compound & space group & method & volume [Å³ per atom] \\
\hline
MnNb$_2$Se$_6$ & C2/m & r²SCAN+rVV10 & 22.3 \\
Sc$_3$GeN & Pm$\bar{3}$m & DFT-r2SCAN & 16.4 \\